Q: What does DFT (LDA) give for polar orthorhombic (Pca21) HfO2 with Sc on 12.5% of the cation sites and compensating vacancies on 3.12% of the O sites ((111) film at 0% biaxial strain, one quasi-random Hf28Sc4O62 cell, single domain, axis 1 the long one and 3 along the polarization as counted from fluorite) (remark: not checked against measurements)?
A: The elastic stiffness coefficient c44 (Voigt notation) is 78 GPa, the elastic stiffness coefficient c55 (Voigt notation) is 77 GPa and the elastic stiffness coefficient c66 (Voigt notation) is 115 GPa.